DFT results

Formula & Case & Functional & Remark & Fermi level position above the Si$_{0.75}$Ge$_{0.25}$ VBM where the stable charge state changes between +1 and 0 [eV] \\
\hline
silicon vacancy near the interface between SiO$_2$ and Si$_{0.75}$Ge$_{0.25}$(110) strained to the Si lattice & 8.7 Å into the Si0.75Ge0.25 from interface 1, at a site bonded to 3 Ge + 1 Si & HISS & one site in one model; not converged with the cell's size; the same calculation in HSE06 missed its lab check & 0.06 \\
near-interface hydrogen interstitial in HfO$_2$/SiO$_2$/strained Si$_{0.75}$Ge$_{0.25}$(001) (lattice-matched in plane to Si) & 0.6 Å into the Si0.75Ge0.25 from interface 1, the upper (001) face of Si0.75Ge0.25 against SiO2, bonded to 2 Si at charge +1, bonded to 1 Si at charge -1 & r²SCAN & one site in one model; a metastable level in HSE06; the same calculation in HSE06 missed its lab check & 0.45 \\